Crystal & Symmetry & Method & E_f [eV/atom] \\
\hline
aluminum monoxycarbide & I-42d & r2SCAN & -1.4 \\